Computed values

Compound  Symmetry  Theory  Result
Zn2Mn  I41/amd, #141  r²SCAN  average volume of manganese atoms by Bader partitioning 13.0 Å3; average volume of zinc atoms by Bader partitioning 14.3 Å3
GaCuBa  P213, #198  r²SCAN  average volume of barium atoms by Bader partitioning 29.1 Å3; average volume of copper atoms by Bader partitioning 22.2 Å3; average volume of gallium atoms by Bader partitioning 25.6 Å3
Zn3Mn2Cr4C3  C2/c, #15  r²SCAN  average volume of chromium atoms by Bader partitioning 10.1 Å3; average volume of manganese atoms by Bader partitioning 10.7 Å3; average volume of zinc atoms by Bader partitioning 16.4 Å3; average volume of carbon atoms by Bader partitioning 9.9 Å3
VNb2Ta3  C2/m, #12  r²SCAN  average volume of tantalum atoms by Bader partitioning 18.5 Å3; average volume of niobium atoms by Bader partitioning 17.8 Å3; average volume of vanadium atoms by Bader partitioning 13.7 Å3
La6MnSn2S14  P3  r²SCAN  average volume of lanthanum atoms by Bader partitioning 20.9 Å3; average volume of manganese atoms by Bader partitioning 11.7 Å3; average volume of tin atoms by Bader partitioning 16.7 Å3; average volume of sulfur atoms by Bader partitioning 28.0 Å3
TcHg2F5  C2/m, #12  r²SCAN+rVV10  average volume of mercury atoms by Bader partitioning 27.0 Å3; average volume of technetium atoms by Bader partitioning 11.1 Å3; average volume of fluorine atoms by Bader partitioning 14.8 Å3
Sn2Ga3PdCa3  P-62m, #189  r²SCAN  average volume of calcium atoms by Bader partitioning 14.2 Å3; average volume of palladium atoms by Bader partitioning 25.2 Å3; average volume of gallium atoms by Bader partitioning 21.8 Å3; average volume of tin atoms by Bader partitioning 35.4 Å3
Sc7C5  C2/m, #12  r²SCAN  average volume of scandium atoms by Bader partitioning 10.6 Å3; average volume of carbon atoms by Bader partitioning 19.2 Å3